compound & symmetry & case & measured & functional & remark & defect formation energy [eV] \\
\hline
rock-salt tantalum monocarbide & - & neutral carbon monovacancy (V_C), tantalum-rich, 32 atoms/cell & - & PBE & - & -0.7 \\
TaWSe4 & P-6m2, #187 & neutral tantalum monovacancy (V_Ta), 24-atom supercell, elemental reference states & - & r2SCAN+rVV10 & doubtful: it includes the strain energy of another functional's geometry & 4.0 \\
TaPtSe4 & P-3m1 & neutral Se-on-Pt antisite, 24-atom cell, from the pure elements & - & PET-MAD-S 1.6 (machine-learned potential) & doubtful: it includes the strain energy of another functional's geometry & 2.2 \\
HfSn2S4Se2 & - & neutral tin monovacancy (V_Sn) (next to 3 S and 3 Se) in a sheet, 27-atom supercell, elemental reference states & - & PET-OMat-S (machine-learned potential) & - & 2.4 \\
rhombohedral germanium monoselenide & R3m, #160 & neutral selenium monovacancy (V_Se), germanium-rich, 32 atoms/cell & - & PBE & doubtful: it includes the strain energy of another functional's geometry & 1.3 \\
CsFeS2 & Imm2, #44 & neutral iron monovacancy (V_Fe), 32-atom supercell, elemental reference states & - & SevenNet-0 (machine-learned potential) & - & 2.8 \\
A15 triniobium germanide & Pm-3n, #223 & neutral niobium monovacancy (V_Nb), niobium-rich, 32 atoms/cell & - & TPSS & doubtful: it includes the strain energy of another functional's geometry & 2.0 \\
InSbTe3 & - & neutral Sb vacancy in a sheet, 20-atom cell, from the pure elements & - & PBEsol & - & 2.0 \\
ordered Ga0.8Al0.2P0.2As0.8 & P1, #1 & neutral arsenic monovacancy (V_As) (site 1 of 4), 30-atom supercell, elemental reference states & - & PBE & doubtful & 3.6 \\
elemental iron & Fm-3m, #225 & neutral lattice vacancy (V_Fe), 27-atom supercell, elemental reference states & Fe (α, Im-3m): vacancy formation energy 1.6 eV (ferromagnetic) & LDA & doubtful: it includes the strain energy of another functional's geometry & 2.9 \\
GeBi2Te4 & - & neutral germanium monovacancy (V_Ge) in a sheet, 28-atom supercell, elemental reference states & - & PET-OMat-S (machine-learned potential) & - & 1.1 \\
MoGeSi & Pnma, #62 & neutral hydrogen in an interstitial position (H_i), 24-atom supercell, elemental reference states & - & SevenNet-0 (machine-learned potential) & doubtful: it relaxed to a cell whose proportions differ from the given one's by over 8% & 0.3 \\
HfSiS & P4/nmm & neutral Si interstitial, under -1% of biaxial strain in the (001) plane, 24-atom cell, from the pure elements & - & LDA & doubtful: it includes the strain energy of another functional's geometry & 5.3 \\
ordered Zr0.5Ti0.5N & Pmmn, #59 & neutral nitrogen monovacancy (V_N) (next to 4 Ti and 2 Zr), 32-atom supercell, elemental reference states & - & r2SCAN+rVV10 & doubtful: it includes the strain energy of another functional's geometry & 3.6 \\
niobium disulphide & P6_3/mmc, #194 & neutral niobium monovacancy (V_Nb), sulfur-rich, 24 atoms/cell & - & PET-MAD-S 1.6 (machine-learned potential) & doubtful: it includes the strain energy of another functional's geometry & 2.4 \\
sodium tetrafluoroaurate(III) & I4/mcm, #140 & neutral fluorine monovacancy (V_F), 24-atom supercell, elemental reference states & - & SevenNet-0 (machine-learned potential) & - & 2.3 \\
zinc-blende boron monophosphide & - & neutral lithium in an interstitial position (Li_i), phosphorus-rich, 54 atoms/cell & - & PET-OMat-S (machine-learned potential) & - & 1.0 \\
Ba3P4 & Cc & neutral Ba interstitial, 28-atom cell, P-rich & - & r2SCAN & - & 4.2 \\
Zr2Sn2S5Se3 & Cm & neutral S vacancy (site 3 of 3), 24-atom cell, from the pure elements & - & PBEsol & doubtful & 1.2 \\
ordered Hf0.25Zr0.25Ti0.5O2 & Pmm2, #25 & neutral oxygen self-interstitial (O_i), 48-atom supercell, elemental reference states & - & MACE-MPA-0 (machine-learned potential) & - & 0.6 \\
ordered Ga0.625Al0.375Se & P3m1, #156 & neutral aluminum monovacancy (V_Al) (site 1 of 3), 48-atom supercell, elemental reference states & - & PBE+D3(BJ) & - & 2.4 \\
ordered InGa0.5Al0.5O3 & P-6m2, #187 & neutral indium monovacancy (V_In), 30-atom supercell, elemental reference states & - & revPBE & doubtful: it includes the strain energy of another functional's geometry & 8.2 \\
ordered W0.5Mo0.5S1.5Se0.5 & P3m1, #156 & neutral tungsten monovacancy (V_W), 24-atom supercell, elemental reference states & - & PET-OMat-S+D3(BJ) (machine-learned potential) & - & 6.2 \\
BaSrIn4As4 & P-3m1 & neutral As vacancy (site 2 of 2), 30-atom cell, from the pure elements & - & PBE & doubtful & 2.3 \\